formula & measured & functional & result \\
\hline
CoSi2 on Si, type A, doped to 3 × 10²⁰ cm⁻³ & - & VASP (PBE) & electron barrier Φ$_{e}$ 0.147 eV; depth of the electron chemical potential in the slab's own bands 0.00 eV; log10 specific contact resistivity, p-type -8.64 Ω cm² \\
Pt/InP(110) interface with an interlayer of 2 atomic layers of MgSe & - & our DFT code (PBE) & electron barrier Φ$_{e}$ 1.18 eV; log₁₀ of the areal density of midgap states 13.27 per eV and cm²; work of separation W$_{sep}$ 1.04 J m-2 \\
Y$_{3}$Si$_{5}$ contact to 2.5 × 10²⁰ cm⁻³ doped Si with La first and 1/3 Ga in atomic plane 1 & - & our DFT code (PBE) & electron barrier Φ$_{e}$ 0.435 eV; work of separation W$_{sep}$ 2.76 J m-2; depth of the electron chemical potential in the slab's own bands 0.00 eV; log10 specific contact resistivity, p-type -8.95 Ω cm² \\
Al on Si(110) & Al on Si: Schottky barrier for electrons 0.7 eV (n-type, approximate) & our DFT code (LDA) & electron barrier Φ$_{e}$ 1.07 eV; work of separation W$_{sep}$ 2.45 J m-2; pinning factor S 0.097 \\
NiSi$_{2}$–Si junction (A orientation, doping density 2.5 × 10²⁰ cm⁻³, B fraction 1/3 in plane 1) & - & PBEsol interface lineup with HSE06 bulk band edges including spin-orbit coupling & electron barrier Φ$_{e}$ 0.873 eV \\
Sc3Si5 on Si, Ca first, 2/3 Ga in plane 2, doped to 3 × 10²⁰ cm⁻³ & - & PBEsol interface lineup with HSE06 bulk band edges including spin-orbit coupling & electron barrier Φ$_{e}$ 0.741 eV \\
Pt/GaP(110) interface with an interlayer of 2 atomic layers of AlP & - & our DFT code (LDA) & electron barrier Φ$_{e}$ 1.69 eV; log₁₀ of the areal density of midgap states 13.67 per eV and cm²; work of separation W$_{sep}$ 2.21 J m-2 \\
Ca contact on Si(110) with 3 monolayers of ZnS in between & - & our DFT code (PBE) & electron barrier Φ$_{e}$ 0.694 eV; log₁₀ of the areal density of midgap states 12.88 per eV and cm²; work of separation W$_{sep}$ 1.04 J m-2 \\
Pt/Sb/3-layer ZnS/Si(110) stack & - & our DFT code (LDA) & electron barrier Φ$_{e}$ 1.24 eV; log₁₀ of the areal density of midgap states 13.18 per eV and cm²; work of separation W$_{sep}$ 0.759 J m-2 \\
La contact on Si(110) with 3 monolayers of AlP in between & - & our DFT code (r2SCAN) & electron barrier Φ$_{e}$ 0.666 eV \\
Ti on 2-plane MgS on GaP(110) & - & our DFT code (LDA) & electron barrier Φ$_{e}$ 1.78 eV; log₁₀ of the areal density of midgap states 13.05 per eV and cm²; work of separation W$_{sep}$ 1.53 J m-2 \\
Ti/GaP(110) interface with an interlayer of 2 atomic layers of Si & - & our DFT code (LDA) & electron barrier Φ$_{e}$ 1.61 eV; log₁₀ of the areal density of midgap states 13.84 per eV and cm²; work of separation W$_{sep}$ 3.02 J m-2 \\
Pd on P on 3-plane Si on GaP(110) & - & our DFT code (r2SCAN) & electron barrier Φ$_{e}$ 1.93 eV \\
Zr$_{3}$Si$_{5}$–Si junction (B fraction 1/3 in atomic layer 2, doping density N = 3 × 10²⁰ cm⁻³) & - & our DFT code (r2SCAN) & electron barrier Φ$_{e}$ 0.318 eV; depth of the electron chemical potential in the slab's own bands 0.00 eV; log10 specific contact resistivity, p-type -8.62 Ω cm² \\
La/GaP(110) interface with an interlayer of 3 atomic layers of MgS & - & our DFT code (LDA) & electron barrier Φ$_{e}$ 1.35 eV; log₁₀ of the areal density of midgap states 12.52 per eV and cm²; work of separation W$_{sep}$ 1.52 J m-2 \\
Rh on 2-plane AlP on GaP(110) & - & our DFT code (r2SCAN) & electron barrier Φ$_{e}$ 1.61 eV \\
Au/GaP(110) interface with an interlayer of 1 atomic layers of Si & - & our DFT code (PBE) & electron barrier Φ$_{e}$ 1.53 eV; work of separation W$_{sep}$ 2.05 J m-2; pinning factor S 0.047 \\
Ag/GaAs(110) interface with an interlayer of 2 atomic layers of MgS & - & our DFT code (r2SCAN) & electron barrier Φ$_{e}$ 1.27 eV \\
Ir on 2-plane Si on GaP(110) & - & our DFT code (LDA) & electron barrier Φ$_{e}$ 1.58 eV; log₁₀ of the areal density of midgap states 13.55 per eV and cm²; work of separation W$_{sep}$ 3.08 J m-2 \\